Calculated properties

formula	space group	case	method	remark	result
Sr2YS3	P-3m1	-	DFT-PBEsol	-	volume 24.0 Å³ per atom
CScSnZr	P-6m2	-	PET-OMAD-S (machine-learned potential)	-	lowest optical phonon at the zone centre (negative if imaginary) 55.85 cm⁻¹
In4PNSb2	Amm2	-	DFT-PBEsol	-	formation energy 0.12 eV per atom
Ag₃FH₂	Immm	at 1.5 GPa	HSEsol+SOC	-	density of states within about 0.2 eV of the Fermi level 0.045 states/eV per atom
AlPd₃	Pm-3m	-	DFT-PBEsol	-	density of states within about 0.2 eV of the Fermi level 0.798 states/eV per atom; mean Fermi velocity 3.584 10⁵ m/s
L12 Pd₃V	-	-	SCAN+rVV10	not the ground state	formation energy -0.28 eV per atom
As₅BGa₄	I-4m2	-2% uniaxial strain along [100]	DFT-HSE06	-	lattice constant c 28.13 Å; density 5.345 g/cm³; mean distance to the nearest neighbour 2.353 Å; shortest distance from B to its first shell of neighbours 2.202 Å; longest distance from B to its first shell of neighbours 2.233 Å; mean transverse strain 0.405 %
1T-HfS₂	P-3m1	at 4.5 GPa	r2SCAN+D3(BJ)	-	change in volume -8.966 %
CoNbNiSi₂	I-4m2	-	TM	-	density of states within about 0.2 eV of the Fermi level 0.558 states/eV per atom; spin polarisation near the Fermi level 26.64 %; largest spin moment on one atom 0.385 μB
Al₂Au₂S₃Se	C2	-	optB88-vdW	-	volume 21.9 Å³ per atom
HInO₃Sr₂	I4mm	-	DFT-r2SCAN	-	density 5.137 g/cm³; mean distance to the nearest neighbour 2.215 Å; lattice constant a 4.160 Å; lattice constant c 12.66 Å; mean distance from the In site to its 5 nearest neighbours 2.099 Å
VHf2NbC4	Pmmm	-	DFT-HSE06	doubtful: it includes the strain energy of another functional's geometry	formation energy -0.72 eV per atom
OSZn₂	I-42d	-	PBEsol on HSE06 bands+SOC	-	electron mobility at 300 K (mean over directions) 405.2 cm²/(V s); electron mobility at 300 K (in the basal plane) 402.4 cm²/(V s); electron mobility at 300 K (along c) 411.0 cm²/(V s); electron mobility at 300 K (in the strained plane, on average) 406.7 cm²/(V s); electron mobility at 300 K (normal to the strained plane) 402.4 cm²/(V s); hole mobility at 300 K (mean over directions) 17.17 cm²/(V s)
Cd₂HgSe₄Zn	P-4m2	-	DFT-PBEsol	-	elastic constant C44 24.45 GPa; Poisson's ratio (Hill average) 0.357; longitudinal speed of sound in a polycrystal 3.540 km/s; transverse speed of sound in a polycrystal 1.667 km/s; elastic Debye temperature 186.5 K
Al₂N₄ScY	P4/mmm	-	vdW-DF3-opt1	-	formation energy -1.43 eV per atom
Mo2IrNi	Pmm2	-	optB86b-vdW	-	formation energy -0.18 eV per atom
BaCa₃S₄	P4/mmm	at 2 GPa	DFT-HSE06	-	calculated band gap 3.05 eV
B1 AlP	-	-	HISS	-	density of states within about 0.2 eV of the Fermi level 0.210 states/eV per atom; mean Fermi velocity 6.800 10⁵ m/s
Zn5CdS4Te2	Cm	-	DFT-HSE06	-	energy of mixing from Zn3S2Te and Cd3S2Te in the Imm2 structure 12.78 meV/atom
Al₅As₂P₂Sb	Imm2	-	DFT (LDA)	doubtful	hole mass (harmonic mean over directions) 0.397 m_e
F₆NiSc	R-3	at 1.5 GPa	PBEsol+DMFT	-	largest lasting moment of a d shell in the paramagnet 2.810 μB; largest instantaneous moment of a d shell 2.840 μB
As₅In₆Sb	Cm	-	DFT-HSE06	-	formation energy -0.19 eV per atom
MoCo2	Immm	+1% biaxial strain in the (001) plane	DFT-r2SCAN	-	density of states within about 0.2 eV of the Fermi level 0.799 states/eV per atom; mean Fermi velocity 3.530 10⁵ m/s; spin polarisation near the Fermi level -36.62 %; largest spin moment on one atom 1.444 μB; energy relative to the unstrained cell 3.030 meV/atom; mean in-plane stress, positive in tension 3.910 GPa
BaNbNO2	P4mm	-	DD-RSH-CAM	-	calculated smallest direct gap 4.027 eV
MgCdSe2	Cm	-	DFT-HSE06	-	mean distance from Cd to its 4 nearest neighbours 2.658 Å; mean distance from Mg to its 4 nearest neighbours 2.580 Å
In₃NaP₂Se₂	P-4m2	-	DFT-PBEsol	-	formation energy -0.48 eV per atom
AgGaTiZn	P4mm	-	DFT-r2SCAN	-	density 7.725 g/cm³; mean distance to the nearest neighbour 2.757 Å; lattice constant a 2.869 Å; lattice constant c 7.595 Å; mean distance from the Ga site to its 12 nearest neighbours 2.815 Å
V3InC2	P63/mmc	-	DFT-HSE06	-	bulk modulus 209 GPa
As₂O₆Sr	P-31m	on the lattice of HgAs2O6	HSE06@PBE	-	calculated smallest direct gap 5.690 eV
Hf2ZrSnSe8	P3m1	+2.4% shear strain between [11-20] and [0001]	r2SCAN+D3(BJ)	-	mean distance to the nearest neighbour 2.681 Å; shortest distance from Sn to its first shell of neighbours 2.693 Å; longest distance from Sn to its first shell of neighbours 2.704 Å
LiOsCl6	P-1	-	DFT-HSE06	-	magnetic moment 0.00 μB per atom
H₂K₂Pd	I4/mmm	-	PET-OMat-S (machine-learned potential)	-	shear modulus (Hill average) 10.75 GPa; Young's modulus (Hill average) 26.79 GPa; elastic constant C11 31.62 GPa; elastic constant C12 11.07 GPa; elastic constant C13 7.95 GPa; elastic constant C33 41.57 GPa